Computed values

T-phase (P42/nmc) ZrO₂ (112) film with 8 layers of metal ions and vacuum on both sides, both surfaces with 1 × (2 F in place of one O) per 37 Å² cell each, indexed to a 3.6 Å × 3.6 Å × 5.2 Å cell | HSE06 on r²SCAN+rVV10 geometries (remark: not checked against measurements; the bare film is only metastable; it may have no barrier to the lower form; only metastable) | ΔE per O → 2 F exchange vs. the bare slab (HF in, H₂O out, negative if favorable) -3.028 eV | IE shift vs. bare film (from bulk Ev, avg. of both faces) 1.81 eV
substrate-free Hf₀.₅Zr₀.₅O₂ film with a thickness of 8 cation layers, cut parallel to the (011) plane of the polar Pca21 crystal, polar axis: c, ordering: alternate Hf/Zr planes, surface substitution: O → NH, count on each face: 1 per 37 Å² cell | r²SCAN+rVV10 (remark: not checked against measurements; includes the effect of the field from its faces' net charge; the bare film is only metastable; it may have no barrier to the lower form; only metastable) | reaction energy relative to the bare film per O replaced by NH, with NH₃ consumed and H₂O released (negative if favorable) 1.080 eV
a free-standing (011) film of 5 cation layers cut from polar orthorhombic (Pmn21) HfO2, indexed on a 3.4 × 5.1 × 3.8 Å cell, with 2 × (O replaced by NH) on each face per 43 Å² cell | LDA on r²SCAN+rVV10 geometries (remark: not checked against measurements; includes the effect of the field from its faces' net charge; it may have no barrier to the lower form; rough, as the bare film leaves this phase; only metastable) | reaction energy relative to the bare film per O replaced by NH, with NH₃ consumed and H₂O released (negative if favorable) 1.828 eV
6-cation-layer free-standing (0001) slab of hexagonal wurtzite AlN (P63mc), 2×2 in-plane cell, positive termination decorated with Cl⁻ and negative termination with H⁺, 4 of each per 33 Å² | r²SCAN+rVV10 (remark: not checked against measurements; unsure, as the film's gap is nearly or fully closed in r2SCAN+rVV10; includes the effect of the field from its faces' net charge; the bare film is only metastable) | energy of reaction of the pristine film with HCl, per charge pair formed on its faces (negative if exothermic) -3.586 eV
free-standing La₂O₃ (10-10) thin film of 4 cation layers (hexagonal, P-3m1), Miller indices referred to a 3.9 × 3.9 × 6.1 Å cell, 2×1 surface cell, 5 H₂O adsorbed per 48 Å² cell on each surface | r²SCAN+rVV10 (remark: this method missed its lab check; the bare film is only metastable) | ΔE_ads per H₂O vs. the bare slab (exothermic if negative) -1.663 eV